r2SCAN+rVV10+SOC run on ordered PtS0.25Se1.75 (P3m1), Se-site I (I_Se) (site 1 of 7), 1 of 21 replaced finished: DOS near E_F (about ±0.4 eV) = 0.270 states/eV per atom
PBEsol run on BaGeP2 (110) surface (I-42d), 20.3 Å thick finished: surface energy σ = 0.54 J m-2
r2SCAN+rVV10 run on FeAs2O (Pmc21), neutral As vacancy (4-fold site), 32-atom cell, from the pure elements finished: energy of formation = 2.03 eV
HSE06 run on Li2ZrO3 (Cmmm), (010) surface, 4.7 Å film finished: E_vac − E_CBM = 1.54 eV
HSE06 run on HfIr2Ga (Fmmm) finished: cell volume per atom = 15.5 Å3/atom
PBEsol+D3(BJ) run on Zn5SSe3Te (11-20) surface (R3m), 8.0 Å thick finished: E_vac − E_VBM = 5.64 eV
r2SCAN+D3(BJ)-ATM run on yttrium monoxide (R-3m) finished: calculated occupied-unoccupied gap = 0.000 eV
HSE06 run on Na2LiTaS4 (P-42m), Ta-site Mo (Mo_Ta), 1 of 4 replaced finished: energy of substitution = 2.47 eV